We ran RPBE on the (0 0 1) facet of monoclinic TiGe2O6 (space group C2) (5.8 Å slab) and found that its electron affinity is 4.65 eV.
When a sheet of 1T-SnSSe (layer count 2) is calculated with PBE+D3(BJ) (remark: doubtful), the electron affinity is 5.54 eV.
We ran PBE+D3 on the (010) surface of InGaPAs (space group Cm) (10.3 Å film) and found that its electron affinity is 4.09 eV.
We ran PBEsol on the (0 1 0) facet of ferroelectric NaNO2 (13.7 Å slab) and found that its electron affinity is 4.34 eV.
When a sheet of TiS3 (space group P21/m) (2 layers) is calculated with HSE06 (remark: doubtful: the run may have ended in a false, metastable or unconverged electronic or spin state), the electron affinity is 4.74 eV.
When a sheet of Bi4Te3Se3 is calculated with PBE, the electron affinity is 4.77 eV.
We ran PBE on a (11-20) film of ScInN2 (slab thickness of about 7 Å) and found that its electron affinity is 3.27 eV.
We ran r²SCAN+rVV10 on a sheet of monoclinic W2S3Se (space group Cm) (layer count 3) (remark: doubtful) and found that its electron affinity is 4.93 eV.
When the (11-20) facet of trigonal AlBN2 (space group P3m1) (8.6 Å slab) is calculated with LDA, the electron affinity is 2.66 eV.
We ran PBEsol on the (110) surface of Ba2S3 (space group I41md) (4.2 Å film) and found that its electron affinity is 2.51 eV.
When the (11-20) surface of InAlO3 (space group R3m) (9.7 Å film) is calculated with HSE06@PBE, the electron affinity is 4.00 eV.
When a (001) film of Na2CuInP2 (roughly 7 Å in thickness, outermost Na sites occupied by Li) is calculated with PBE, the electron affinity is 2.76 eV.
We ran r2SCAN on the (0 1 0) facet of orthorhombic Rb2Pd3Se4 (space group Fddd) (5.7 Å slab) and found that its electron affinity is 3.51 eV.
We ran PBEsol on the (1 0 0) facet of monoclinic Ga2Al2P3Cl3 (space group C2) (20.5 Å slab) and found that its electron affinity is 4.43 eV.
We ran HSE06@PBE on the (1 0 0) facet of orthorhombic BaSrF4 (space group Pmn21) (4.0 Å slab) and found that its electron affinity is 1.17 eV.
When a sheet of monoclinic HfSSe (space group C2/m) (layer count 3) is calculated with r²SCAN+D3(BJ), the electron affinity is 5.12 eV.
We ran rev-vdW-DF2 on a sheet of alpha-PbO (layer count 2) and found that its electron affinity is 2.48 eV.
When the (1 0 0) facet of orthorhombic Sn2SSe (space group Pmn21) (6.2 Å slab) is calculated with PBE, the electron affinity is 4.30 eV.
We ran PBE+D3(BJ) on the (11-20) facet of CuPt-ordered GaAlAs2 (4.1 Å slab) and found that its electron affinity is 3.68 eV.
We ran r2SCAN on the (11-20) surface of NiP2O6 (space group P-31m) (9.0 Å film) (remark: not the ground state) and found that its electron affinity is 5.41 eV.
When the (110) surface of zinc-blende AlAs (space group F-43m) (4.1 Å film) is calculated with HSE06, the electron affinity is 3.47 eV. As measured, AlAs (zincblende, F-43m) has an electron affinity of 3.5 eV (298 K).
When the (11-20) facet of trigonal ScAlN2 (space group P3m1) (10.0 Å slab) is calculated with LDA, the electron affinity is 2.07 eV.
When the (1 0 0) facet of tetragonal GeSiO4 (space group P-421m) (4.4 Å slab) is calculated with PBE, the electron affinity is 4.19 eV.
We ran PBEsol on the (100) surface of Li2VAlO4 (space group Pmmn) (4.0 Å film) and found that its electron affinity is 2.18 eV.